cubic K2PtBr6 [Fm-3m] by r2SCAN+rVV10 -> electron density of states mass 0.91 m_e, effective density of conduction states at 300 K 2.2e+19 per cm³, distance to the next conduction band 1.18 eV, hole mass 1.3 m_e, hole density of states mass 5.5 m_e, effective density of valence states at 300 K 3.2e+20 per cm³
Mo6RbSe7 [R-3] by r2SCAN -> absorption of a small sphere in water (400 to 700 nm) 7.9 μm²/μm³, absorption of a small sphere in water (700 to 1350 nm) 3.0 μm²/μm³
ZnSc2Y [Immm] by r2SCAN -> elastic constant (C44) 29.9 GPa, elastic constant (C55) 49.4 GPa, elastic constant (C66) 46.0 GPa
Ga3In2Mg4 [C2/m] by r2SCAN -> elastic constant (C11) 82.7 GPa, elastic constant (C12) 36.2 GPa, elastic constant (C13) 43.5 GPa, elastic constant (C22) 63.0 GPa, elastic constant (C23) 47.1 GPa, elastic constant (C33) 56.6 GPa
YDy2Rb3S6 [C2/m] by r2SCAN+rVV10 -> electrons per atom (filled shells, Rb 4p) 6.0, band centre from the valence band top (filled shells, Rb 4p) -10.13 eV, electrons per atom (filled shells, Dy 5d) 1.8, electrons per atom (filled shells, Y 4d) 1.7, electrons per atom (filled shells, S 3p) 4.9, band centre from the valence band top (filled shells, S 3p) -1.42 eV
Au5MgY4 [P4/mmm] by r2SCAN -> permittivity at 633 nm (ε1) -8.0, permittivity at 633 nm (ε2) 8.5
MoNbTa3S10 [R3m] by HSE06 -> calculated band gap 0.14 eV
WCu2O5 [C2/m] by r2SCAN -> bulk over shear modulus 3.21, longitudinal sound speed 3.89 km/s, transverse sound speed 1.83 km/s, mean sound speed 2.06 km/s, Debye temperature 258 K, minimum lattice thermal conductivity 0.74 W/(m K)
TiPuI4 [C2/m] by HSE06 -> calculated band gap 0.47 eV
Fe7H4P6O24 [P-1] by r2SCAN+U -> elastic constant (C24) -9.8 GPa, elastic constant (C25) 1.2 GPa, elastic constant (C26) 4.8 GPa, elastic constant (C34) -7.2 GPa, elastic constant (C35) -16.9 GPa, elastic constant (C36) -3.2 GPa
La4AsNSe2 [P2/m] by r2SCAN+rVV10 -> electrons per atom (filled shells, As 4p) 3.6, band centre from the Fermi level (filled shells, As 4p) -2.52 eV, electrons per atom (filled shells, N 2p) 4.0, band centre from the Fermi level (filled shells, N 2p) -2.61 eV, electrons per atom (filled shells, Se 4p) 4.5, band centre from the Fermi level (filled shells, Se 4p) -3.88 eV
La3O4At [P4/mmm] by r2SCAN + spin-orbit coupling -> r2SCAN gap with the coupling 2.79 eV
PuMnBaO6 [P-31c] by r2SCAN shifted to the HSE06 gap -> refractive index at long wavelengths 2.15, electronic permittivity 4.63, refractive index at 589 nm 2.26, birefringence at long wavelengths 0.249, birefringence at 589 nm 0.314, onset of direct absorption at 1 per μm 2.64 eV
Nb4MnO12 [P1] by r2SCAN+U -> energy above hull 53 meV/atom, density 4.84 g/cm³
CoNiSrF6 [P-31c] by r2SCAN+U -> field gradient Vzz (Sr) -3.35 ×10²¹ V/m², field gradient's asymmetry (Sr) 0.00, quadrupole coupling size (Sr) 24.7 MHz, highest NQR line (Sr) 4.12 MHz, field gradient Vzz (Ni) 0.186 ×10²¹ V/m², field gradient's asymmetry (Ni) 0.00
AgLuFr2Br6 [Fm-3m] by r2SCAN+rVV10 shifted to the HSE06 gap -> onset of direct absorption at 10 per μm 5.21 eV, direct absorption at 589 nm 0.00 per μm, efficiency of an ideal solar cell 0.5 μm thick by direct absorption 0.0 %